DFT results

Q: What does PET-MAD-S 1.6 (machine-learned potential) give for tetragonal YScNb₂Ge₂ [P4mm, No. 99]?
A: The average volume per atom is 20 Å3/atom.

Task: estimate the r2SCAN result for tetragonal CuTiP₂ [P4/nmm, No. 129] (same cell size and shape as CuZrP₂).
Answer: theoretical VBM–CBM gap 0.0 eV

Task: estimate the AM05 result for Pt5InGa [P4/mmm].
Answer: average volume per atom 16 Å3/atom

Task: estimate the r2SCAN result for tetragonal YAuNiGe₂ [I4̄m2, No. 119] (same cell size and shape as YCuNiGe₂).
Answer: phonon-limited basal-plane resistivity at 300 K 21.94 micro-ohm cm, e-ph resistivity at 300 K (I ∥ c) 10.60 micro-ohm cm, total EPC strength λ 0.384 and electronic mean free path ℓ at 300 K 8.468 nm

Task: estimate the HSE06+D3 result for AgAlP2Se5S [P1].
Answer: minimum optical phonon frequency ω_min at the Γ point (imaginary modes negative) 34.10 cm-1

Task: estimate the vdW-DF2 result for wurtzite ZnS [P6₃mc, No. 186] ((101̄0) plane strained biaxially by +2%, remaining dimensions unchanged).
Answer: strain-induced change in total energy 6.848 meV/atom and ⟨σ_∥⟩ (tension positive) 2.562 GPa

Task: estimate the HSE06 result for rhombohedral NaGeP [R3m, No. 160].
Answer: theoretical VBM–CBM gap 1.2 eV

Task: estimate the MACE-MPA-0 (machine-learned potential) result for Y2Ir3Cu [R-3m].
Answer: minimum optical phonon frequency ω_min at the Γ point (imaginary modes negative) 72.68 cm-1

Q: What does HSE06 give for Lu2CoNi3 [R-3m]?
A: The average volume per atom is 15 Å3/atom.

Task: estimate the r2SCAN result for cubic Au₂S [Pn3̄m, No. 224] (+1.6% strain along the [111] axis, no transverse cell relaxation).
Answer: strain-induced change in total energy 1.638 meV/atom and uniaxial stress σ (positive in tension) 1.371 GPa

Task: estimate the SevenNet-l3i5+D3(BJ) (machine-learned potential) result for monoclinic ScGaAl₂N₄ [Cm, No. 8].
Answer: Hill shear modulus 76.23 GPa, polycrystalline Young's modulus (Hill) 200.2 GPa, Voigt-Reuss-Hill Poisson ratio ν_VRH 0.314, longitudinal sound speed in the polycrystalline material 8.365 km/s, polycrystalline transverse sound velocity 4.360 km/s and Debye temperature derived from elastic moduli 641.1 K

Q: What does PBEsol give for WPd3 [I4/mmm] (remark: without LO-TO splitting)?
A: The highest optical phonon frequency at Γ is 230 cm-1.